{"formula": "clean (1̄11) face of HfO₂ in the monoclinic phase", "case": "surface Hf atom (bonded to 6 O, and to O of the adsorbate; 1.3 Å below the adsorbate-free surface's top heavy atom) beside intact adsorbed iPrOH, coverage 0.76 per nm²", "xc": "HSE06 ΔSCF on r²SCAN+rVV10 geometries", "remark": "its lab check passed, but had no case like this; less sure for a transition metal in a compound", "ΔBE(Hf 4f7/2) vs. the substrate peak [eV]": 0.08}